{"compound": "a Ga dangling bond (backed by two As and one O) near the interface of Al2O3 on cation-terminated In0.5Ga0.5As(001)", "system": "0.5 Å into the In0.5Ga0.5As from interface 2, the lower cation-terminated (001) face of In0.5Ga0.5As against Al2O3, total charge 0, reaction: among the atoms of Ga• + HF, a step that breaks In-As, In-F, Al-O and O-H and forms Ga-F, In-H and Al-F", "method": "LC-ωPBE", "remark": "one path at one site in one model; a more direct path may be much lower; the products have a lower arrangement; not checked against measurements", "reverse barrier [eV]": 0.44}